Calculated properties

Formula  Case  Functional  Remark  Result
clean tungsten (110) surface  reaction MoCl5 → MoCl4* + Cl* at a full inhibitor layer of 2,2,6,6-tetramethyl-3,5-heptanedione (enol) (bound by Hthd → C11H19O2* + ½ H2; 1.3 per nm²), less one molecule per cell,, surface cell area 1.48 nm², p = 10 Pa  transition-state theory on rev-vdW-DF2//r²SCAN+rVV10  not checked against measurements; an unconfirmed saddle; other bonds change too; with estimated vibrations  log10(k_rev/s⁻¹) at 400 °C 6.7
bare TiN(100)  reaction [C6H5S]* + Ru(tmm)(CO)3 → [C6H5S]Ru(tmm)(CO)2* + CO (Ru(tmm)(CO)3 = tricarbonyl(trimethylenemethane)ruthenium) at a full inhibitor layer of benzenethiol (bound by PhSH → C6H5S* + ½ H2; 2.8 per nm²), 1.78 nm² cell, gas at 10 Pa  transition-state theory on optB88-vdW//r²SCAN+rVV10  not checked against measurements; a higher saddle may lie on the way; a spectator ligand has slipped on or left its metal; an unconfirmed saddle; with estimated vibrations  log10(k_rev/s⁻¹) at 250 °C 3.9; log10 of the fraction of impinging molecules that react at 250 °C -14.2